[r2SCAN] Y5Pd2Te [I4/mcm]: hyperbolic spectral bandwidth Δ(ħω) = 0.00 eV, mean imaginary dielectric constant ε₂ due to interband transitions at wavelengths of 800 to 2500 nm = 37
[r2SCAN] Sr3Au2In4 [C2/m]: hyperbolic spectral bandwidth Δ(ħω) = 0.00 eV, mean imaginary dielectric constant ε₂ due to interband transitions at wavelengths of 800 to 2500 nm = 26
[r2SCAN] CaMgAg2Ga2 [P-3m1]: hyperbolic spectral bandwidth Δ(ħω) = 0.00 eV, mean imaginary dielectric constant ε₂ due to interband transitions at wavelengths of 800 to 2500 nm = 29
[r2SCAN] Pt7BiSb2 [I4/mmm]: hyperbolic spectral bandwidth Δ(ħω) = 0.00 eV, mean imaginary dielectric constant ε₂ due to interband transitions at wavelengths of 800 to 2500 nm = 59
[r2SCAN] SrIrPdGa2 [P4/nmm]: hyperbolic spectral bandwidth Δ(ħω) = 0.00 eV, mean imaginary dielectric constant ε₂ due to interband transitions at wavelengths of 800 to 2500 nm = 38
[r2SCAN] SrNiAgGe [P4/nmm]: hyperbolic spectral bandwidth Δ(ħω) = 0.00 eV, mean imaginary dielectric constant ε₂ due to interband transitions at wavelengths of 800 to 2500 nm = 24
[r2SCAN] LaSc2MgCu4 [R-3m]: hyperbolic spectral bandwidth Δ(ħω) = 0.00 eV, mean imaginary dielectric constant ε₂ due to interband transitions at wavelengths of 800 to 2500 nm = 47
[r²SCAN+rVV10] Y6SnTe5 [C2/m]: hyperbolic spectral bandwidth Δ(ħω) = 0.00 eV, mean imaginary dielectric constant ε₂ due to interband transitions at wavelengths of 800 to 2500 nm = 3.4
[r2SCAN] Sr2PdPt3Ge4 [P-4m2]: hyperbolic spectral bandwidth Δ(ħω) = 0.00 eV, mean imaginary dielectric constant ε₂ due to interband transitions at wavelengths of 800 to 2500 nm = 39
[r²SCAN+rVV10] ordered Ta0.5Nb0.5Se2 [C2/m]: hyperbolic spectral bandwidth Δ(ħω) = 0.30 eV, mean imaginary dielectric constant ε₂ due to interband transitions at wavelengths of 800 to 2500 nm = 15
[r2SCAN] Ba2PdIn3 [Cm]: hyperbolic spectral bandwidth Δ(ħω) = 0.00 eV, mean imaginary dielectric constant ε₂ due to interband transitions at wavelengths of 800 to 2500 nm = 38
[r2SCAN] Ca8RhZn2 [C2/m]: hyperbolic spectral bandwidth Δ(ħω) = 0.00 eV, mean imaginary dielectric constant ε₂ due to interband transitions at wavelengths of 800 to 2500 nm = 30
[r2SCAN] La4TaN5 [I4]: hyperbolic spectral bandwidth Δ(ħω) = 0.00 eV, mean imaginary dielectric constant ε₂ due to interband transitions at wavelengths of 800 to 2500 nm = 9.1
[r2SCAN] CaLa6Zn5 [Cmmm]: hyperbolic spectral bandwidth Δ(ħω) = 0.00 eV, mean imaginary dielectric constant ε₂ due to interband transitions at wavelengths of 800 to 2500 nm = 45
[r2SCAN] La5Mg4Zn4 [I4/m]: hyperbolic spectral bandwidth Δ(ħω) = 0.00 eV, mean imaginary dielectric constant ε₂ due to interband transitions at wavelengths of 800 to 2500 nm = 49
[r2SCAN] Ag5Al2 [Immm]: hyperbolic spectral bandwidth Δ(ħω) = 0.00 eV, mean imaginary dielectric constant ε₂ due to interband transitions at wavelengths of 800 to 2500 nm = 42